r2SCAN+rVV10 gives Ta(NMe2)5 adsorbed on amorphous SiO2 with 4.1 OH per nm² (adsorbed without dissociation, 0.69/nm²) (remark: one small patch, and a learned potential made the glass; the surface is metastable, as it has a lower form; at best metastable, as a reacted form is lower in r2SCAN+rVV10) a surface deformation energy of 0.23 eV, a distortion energy of the adsorbate, E_dist,ads of 0.23 eV, an adsorbate-surface interaction energy E_int at the adsorbed geometry of -1.62 eV and a nonlocal vdW term of the adsorption energy of -0.74 eV.

r2SCAN+rVV10 gives atomic N adsorbed on chlorinated rutile TiO2(110), with 2.6 terminal Cl and 2.6 bridging Cl per nm² (adsorbate density 0.87 nm^-2) (remark: at best metastable, as a reacted form is lower in r2SCAN+rVV10; a bond of the surface opens) a surface deformation energy of 4.75 eV, an adsorbate-surface interaction energy E_int at the adsorbed geometry of -6.14 eV, a nonlocal vdW term of the adsorption energy of -0.11 eV, a ZPE change on adsorption of 0.13 eV and a maximum harmonic frequency of the adsorbate of 1575 cm^-1.

r2SCAN+rVV10 predicts that C₅H₅N on bare Rh(111) (adsorbed without dissociation, 1.01/nm²) has a surface deformation energy of 0.32 eV, a distortion energy of the adsorbate, E_dist,ads of 1.07 eV, an adsorbate-surface interaction energy E_int at the adsorbed geometry of -4.10 eV and a nonlocal vdW term of the adsorption energy of -0.69 eV.

r2SCAN+rVV10 predicts that SiMe3(NHSiMe3) adsorbed on Si(100)-(2×1), with one NH2 and one H on each dimer, and every NH2 on the same side of the row (coverage 0.85 per nm², intact) has a surface deformation energy of 0.04 eV, a distortion energy of the adsorbate, E_dist,ads of 0.03 eV, an adsorbate-surface interaction energy E_int at the adsorbed geometry of -0.70 eV and a nonlocal vdW term of the adsorption energy of -0.40 eV.

r2SCAN+rVV10 gives propane adsorbed on bare Cu(111) (adsorbed without dissociation, 1.14/nm²) a surface deformation energy of 0.00 eV, a distortion energy of the adsorbate, E_dist,ads of 0.01 eV, an adsorbate-surface interaction energy E_int at the adsorbed geometry of -0.41 eV and a nonlocal vdW term of the adsorption energy of -0.27 eV.

r2SCAN+rVV10 gives MoO2Cl2 on the chlorinated monoclinic HfO2 (-111) surface (Cl: 2.3 terminal, 6.9 bridging per nm²) (adsorbed without dissociation, 0.76/nm²) a surface deformation energy of 0.02 eV, a distortion energy of the adsorbate, E_dist,ads of 0.04 eV, an adsorbate-surface interaction energy E_int at the adsorbed geometry of -0.54 eV, a nonlocal vdW term of the adsorption energy of -0.30 eV, a ZPE change on adsorption of 0.01 eV and a maximum harmonic frequency of the adsorbate of 1031 cm^-1.

r2SCAN+rVV10 gives HCHO adsorbed on the bare (111) facet of Ir (adsorbed without dissociation, 0.98/nm²) (remark: at best metastable, as a reacted form is lower in r2SCAN+rVV10) a surface deformation energy of 0.15 eV, a distortion energy of the adsorbate, E_dist,ads of 2.07 eV, an adsorbate-surface interaction energy E_int at the adsorbed geometry of -3.39 eV, a nonlocal vdW term of the adsorption energy of -0.27 eV, a ZPE change on adsorption of 0.10 eV and a maximum harmonic frequency of the adsorbate of 3085 cm^-1.

r2SCAN+rVV10 predicts that AlCl3 adsorbed on hydroxylated wurtzite ZnO(10-10), with 3.0 terminal OH, 3.0 bridging OH and 3.0 H2O per nm² (coverage 0.75 per nm², intact) (remark: a bond of the surface opens) has a surface deformation energy of 2.40 eV, a distortion energy of the adsorbate, E_dist,ads of 2.52 eV, an adsorbate-surface interaction energy E_int at the adsorbed geometry of -7.63 eV, a nonlocal vdW term of the adsorption energy of -0.47 eV, a ZPE change on adsorption of 0.04 eV and a maximum harmonic frequency of the adsorbate of 638 cm^-1.